Calculated properties

tetragonal CuPd₅Sb (space group P4/mmm, no. 123)
functional: r²SCAN
resistivity times mean free path along worst axis: 12.5 ×10⁻¹⁶ Ω m²

triclinic Fe₄Zn₃Bi₆O₂₄ (space group P-1, no. 2)
functional: HSE06
calculated band gap: 1.0 eV

orthorhombic PtTmGe₂ (space group Immm, no. 71)
functional: r²SCAN
interband ε2 (3 eV): 15
interband ε2 (5 eV): 10

monoclinic C₄H₂CdN₂O₂ (space group C2/c, no. 15)
functional: HSE06
calculated least direct gap: 3.14 eV
calculated band gap with spin-orbit coupling: 3.12 eV

orthorhombic SnZrSe₄ (space group Pmn2₁, no. 31)
functional: r2SCAN+rVV10
plasma frequency: 1.03 eV
rms Fermi velocity: 2.56 ×10⁵ m/s
resistivity times mean free path: 128 ×10⁻¹⁶ Ω m²
lowest plasma frequency: 0.89 eV
highest plasma frequency: 1.14 eV
resistivity times mean free path along best axis: 123 ×10⁻¹⁶ Ω m²

orthorhombic Zn₅NiLa₆ (space group Immm, no. 71)
functional: r²SCAN
energy of formation: -0.3 eV per atom

trigonal Sn₂Zr₃ScC₂ (space group P3m1, no. 156)
functional: r²SCAN
electrons per atom (filled shells, Sc 3d): 1.8
band centre from the Fermi level (filled shells, Sc 3d): -2.17 eV
electrons per atom (filled shells, Zr 4d): 2.9
electrons per atom (filled shells, Sn 5s): 1.5
band centre from the Fermi level (filled shells, Sn 5s): -7.47 eV
electrons per atom (filled shells, Sn 5p): 2.8

orthorhombic CuCoSc (space group Imma, no. 74)
functional: r²SCAN
absorption of a small sphere in water (400 to 700 nm): 16 μm²/μm³
absorption of a small sphere in water (700 to 1350 nm): 4.6 μm²/μm³